Simulation summary

The reaction PCl2* → PCl* + Cl* (decomposition of an adsorbed fragment; the group's Cl moves to a surface Si atom that is two bonds from its site, and its P atom bonds to a surface Si atom that is two bonds from its site) at the two atoms of one dimer (Si-PCl2 and Si-Cl) on otherwise unpassivated Si(001)-(2×1) (periodic surface cell, 2.36 nm²) was studied in HSE06-D3(BJ)//r2SCAN+rVV10 (remark: r2SCAN+rVV10 missed its lab check on barriers; a bare dimer is flat rather than buckled in some state), where its ΔE‡ equals 0.42 eV and its reverse reaction barrier equals 1.32 eV.
The reaction O-H* + (O)2BCl* → (O)3B* + HCl (later ligand exchange; following O-H* + BCl3 → O-BCl2* + HCl and then O-H* + O-BCl2* → (O)2BCl* + HCl; the grafted B is bonded to two O of the surface) on amorphous SiO2 with an areal OH density of 4.1 groups/nm² (periodic surface cell, 1.45 nm²) was studied in r2SCAN+rVV10 (remark: this method missed its lab check on barriers; may be largely strain; one patch of a glass that a learned potential made), where its forward barrier from the beginning of the reaction path equals 1.84 eV and its barrier for the back reaction of the adsorbed products equals 0.52 eV.
The reaction Si-N + NH3 → Si-NH2 + H-N of one molecule with one Si-N bond in Si3N4 glass (mean of representative bonds, n = 3) was studied in r2SCAN+rVV10 (remark: barely checked against measurements; a learned potential made the glass; probably about 0.2 eV too low, to judge by coupled cluster on molecules; many such bonds gave no path; at some sites the attacked bond doesn't fully break; at some sites a higher saddle may lie on the way; at some sites it includes the molecule's move from another atom, where it may react more easily; at some sites the molecule is no longer intact at the start), where its activation barrier ΔE‡ referenced to the molecule's most stable precursor state at the bond equals 1.10 eV.